{"compound": "Ag2Te3", "space_group": "P2_12_12, no. 18", "method": "r2SCAN+rVV10", "lowest zone-centre optical mode frequency [cm⁻¹]": 26, "max. Gamma-point phonon frequency (incl. LO/TO splitting) [cm⁻¹]": 163}
{"compound": "ordered As2Te1.5S1.5", "space_group": "Pc, no. 7", "method": "r2SCAN+rVV10", "lowest zone-centre optical mode frequency [cm⁻¹]": 23, "max. Gamma-point phonon frequency (incl. LO/TO splitting) [cm⁻¹]": 368}